Simulation summary

When Cr2K3NaO8 (hexagonal, P-3m1) is measured, the refractive index is 1.7278 (at 589 nm, in the basal plane). At the HSE06 with independent particles, at long wavelengths level, monoclinic Cr$_2$K$_3$NaO$_8$ shows a long-wavelength birefringence in the independent-particle approximation with HSE06 bands of 0.035 and a static refractive index (HSE06, independent-particle approximation) of 1.83.

At the the Bethe-Salpeter equation (on r²SCAN's bands) level, Al$_2$MoO$_6$ in P4$_2$/mnm (gap: G0W0) shows a BSE binding energy of the lowest singlet exciton of 0.518 eV, an offset above S$_1$ of the lowest singlet exciton that is not optically dark of 518 meV and an energy of the lowest singlet exciton relative to the lowest triplet of 35.5 meV.